At the r2SCAN on r2SCAN+rVV10 geometries level, an O atom (bonded to O and 2 Hf of the surface) of adsorbed atomic O on bare (001) surface of monoclinic HfO$_{2}$ (areal coverage of 0.95 per square nanometer) (remark: the surface is metastable, as it has a lower form; less sure, as electrons probably drifted into a level that the hole pulls down) shows a Bader charge on O in the core-hole state, including the charge of the hole of -0.39 e and a change in adsorbate Bader electron population from the ground state to the core-hole state (overestimates electron transfer) of 0.71.